Calculated properties

| Formula | System | Method | Remark | Principal ¹⁷⁷Hf hyperfine value (smallest in size) [MHz] | Principal ¹⁷⁷Hf hyperfine value (middle in size) [MHz] | Principal ¹⁷⁷Hf hyperfine value (largest in size) [MHz] |
|---|---|---|---|---|---|---|
| ferroelectric orthorhombic HfO2 | lanthanum–fluorine defect pair (La_{Hf}–F_{O}), charge +1, spin 1/2, on the O site with 3 Hf at a mean 2.10 Å, about C1 symmetry, nucleus: Hf with 7 O at 2.01 to 2.33 Å, 2.09 Å from the atom with the most spin | HSE06 hybrid DFT | a lower, rearranged state exists; the electron may be partly the host's own; the isotropic part lacks core polarization | -22.7 | -24.0 | -26.5 |